First-principles data

At the RPBE level, O diffusion along the Σ5 (210)[001] symmetric tilt grain boundary in fcc Cu (remark: the same calculation in r2SCAN missed its lab check) shows a ΔE$_{seg}$ (reference: most stable solute site in bulk Cu, negative = segregation favored) of -0.99 eV.